First-principles data

Task: estimate the DFT-PBE result for Cu7In3 (C2) (+1% uniaxial strain along [010]).
Answer: density of states within about 0.2 eV of the Fermi level 0.269 states/eV per atom and energy relative to the unstrained cell 0.192 meV/atom

Q: What does DFT-PBEsol give for GePdTa (P4/nmm, #129)?
A: The density of states within about 0.2 eV of the Fermi level is 0.636 states/eV per atom.

Q: What does optB86b-vdW give for AlMn3 (I4/mmm, #139)?
A: The density of states within about 0.2 eV of the Fermi level is 0.994 states/eV per atom, the mean Fermi velocity is 2.510 10⁵ m/s, the spin polarisation near the Fermi level is -47.85 % and the largest spin moment on one atom is 2.450 μB.

Task: estimate the WC result for Ru2CoAl3 (P-3m1).
Answer: density of states within about 0.2 eV of the Fermi level 0.704 states/eV per atom

Task: estimate the DFT-PBE result for Si (I4/mmm, #139) (I4/mmm before relaxation).
Answer: density of states within about 0.2 eV of the Fermi level 0.403 states/eV per atom, mean Fermi velocity 17.67 10⁵ m/s and energy relative to the diamond structure 476.1 meV/atom

Q: What does DFT-PBEsol give for rock salt CHf?
A: The density of states within about 0.2 eV of the Fermi level is 0.144 states/eV per atom, the Drude plasma energy (mean over directions) is 3.538 eV and the resistivity times mean free path, ρλ (mean over directions) is 27.20 10⁻¹⁶ Ω m².

Q: What does WC give for W2MoN3 (Amm2) (-1% biaxial strain in the (001) plane)?
A: The density of states within about 0.2 eV of the Fermi level is 0.508 states/eV per atom.

Task: estimate the DFT-r2SCAN result for AgNb3 (Pm-3m, #221).
Answer: density of states within about 0.2 eV of the Fermi level 1.277 states/eV per atom and mean Fermi velocity 3.806 10⁵ m/s

Q: What does rev-vdW-DF2 give for Ta3WC4 (R-3m) (+1% uniaxial strain along [0001])?
A: The density of states within about 0.2 eV of the Fermi level is 0.341 states/eV per atom.

Q: What does LDA+SOC give for MoP (P-6m2, #187) (+1.6% strain applied along the [11-20] axis)?
A: The density of states within about 0.2 eV of the Fermi level is 0.428 states/eV per atom and the mean Fermi velocity is 5.748 10⁵ m/s.

Q: What does DFT-PBE give for a sheet of Ge?
A: The density of states within about 0.2 eV of the Fermi level is 0.120 states/eV per atom.

Task: estimate the DFT-PBEsol result for VNbO4 (Cmmm).
Answer: density of states within about 0.2 eV of the Fermi level 0.567 states/eV per atom, spin polarisation near the Fermi level 82.43 % and largest spin moment on one atom 1.486 μB

Q: What does DFT (LDA) give for Al2CoCu (P4/mmm, #123) (+2.4% strain applied along the [110] axis)?
A: The density of states within about 0.2 eV of the Fermi level is 0.528 states/eV per atom, the mean Fermi velocity is 4.271 10⁵ m/s, the energy relative to the unstrained cell is 4.435 meV/atom and the uniaxial stress, positive in tension is 4.891 GPa.

Task: estimate the PBE+SOC result for Au.
Answer: density of states within about 0.2 eV of the Fermi level 0.302 states/eV per atom and mean Fermi velocity 12.70 10⁵ m/s

Q: What does DFT (LDA) give for NiPt2RuSi2 (R-3m, #166) (in the unit cell of CoPt2NiSi2)?
A: The density of states within about 0.2 eV of the Fermi level is 0.898 states/eV per atom.

Q: What does SCAN give for GaAl3Sb4 (Pmm2)?
A: The density of states within about 0.2 eV of the Fermi level is 0.560 states/eV per atom.

Task: estimate the DFT-PBE result for O3WZn (R-3c, #167) (+0.5% strain applied along the [11-20] axis).
Answer: density of states within about 0.2 eV of the Fermi level 0.415 states/eV per atom

Q: What does DFT-PBEsol give for FeGe4Mn3 (R3, #146) (P = 6 GPa)?
A: The density of states within about 0.2 eV of the Fermi level is 0.571 states/eV per atom, the spin polarisation near the Fermi level is -46.44 % and the largest spin moment on one atom is 2.028 μB.

Q: What does DFT-PBEsol give for Sc2Y (R-3m, #166)?
A: The density of states within about 0.2 eV of the Fermi level is 1.639 states/eV per atom and the mean Fermi velocity is 2.197 10⁵ m/s.

Q: What does DFT-PBEsol give for AgCdSb3 (I4mm, #107) (remark: doubtful)?
A: The density of states within about 0.2 eV of the Fermi level is 0.470 states/eV per atom.

Task: estimate the DFT-PBE result for PbAl2SnO6 (R32) (at 7.5 GPa) (remark: doubtful).
Answer: density of states within about 0.2 eV of the Fermi level 0.119 states/eV per atom

Task: estimate the DFT-PBE result for LuBr2 (Fm-3m).
Answer: density of states within about 0.2 eV of the Fermi level 0.864 states/eV per atom and mean Fermi velocity 3.708 10⁵ m/s

Task: estimate the LDA (VWN) result for C2Mn6SiSn (P4/mmm, #123).
Answer: density of states within about 0.2 eV of the Fermi level 0.732 states/eV per atom, spin polarisation near the Fermi level -34.51 % and largest spin moment on one atom 0.902 μB

Task: estimate the LAK result for Ag3Bi2In3 (Pmm2, #25) (P = 4 GPa).
Answer: density of states within about 0.2 eV of the Fermi level 0.381 states/eV per atom

Task: estimate the DFT-PBE result for NiAl2B6 (C2/m).
Answer: density of states within about 0.2 eV of the Fermi level 0.223 states/eV per atom

Task: estimate the rev-vdW-DF2 result for MoSn2Se6 (C2/m) (on the lattice of MoSn2S6).
Answer: density of states within about 0.2 eV of the Fermi level 0.499 states/eV per atom, spin polarisation near the Fermi level 12.06 % and largest spin moment on one atom 0.356 μB

Q: What does PBE+D3(BJ) give for 1T-RhTe2 (P-3m1, #164)?
A: The density of states within about 0.2 eV of the Fermi level is 0.535 states/eV per atom, the mean Fermi velocity is 6.646 10⁵ m/s, the Drude plasma energy (mean over directions) is 5.707 eV, the Drude plasma energy (in the basal plane) is 6.128 eV, the Drude plasma energy (along c) is 4.754 eV and the resistivity times mean free path, ρλ (mean over directions) is 11.70 10⁻¹⁶ Ω m².

Task: estimate the r²SCAN+rVV10 result for C2Ge3 (Imm2, #44) (P = 16 GPa).
Answer: density of states within about 0.2 eV of the Fermi level 0.117 states/eV per atom

Task: estimate the RPBE result for MnReSb2Yb (P3m1, #156) (+1.5% strain applied along the [0001] axis).
Answer: density of states within about 0.2 eV of the Fermi level 0.988 states/eV per atom, spin polarisation near the Fermi level 40.17 % and largest spin moment on one atom 3.101 μB

Task: estimate the DFT-PBE result for GePt2Si (Pmma, #51) (remark: doubtful).
Answer: density of states within about 0.2 eV of the Fermi level 0.176 states/eV per atom

Task: estimate the DFT-PBE result for Ba2MoNiSe6 (Fm-3m, #225).
Answer: density of states within about 0.2 eV of the Fermi level 0.828 states/eV per atom, spin polarisation near the Fermi level 21.94 % and largest spin moment on one atom 0.745 μB

Q: What does DFT-PBE give for Co2NiPd (P21/m, #11) (biaxially strained by +2% in the (100) plane)?
A: The density of states within about 0.2 eV of the Fermi level is 0.993 states/eV per atom, the spin polarisation near the Fermi level is -69.20 % and the largest spin moment on one atom is 1.803 μB.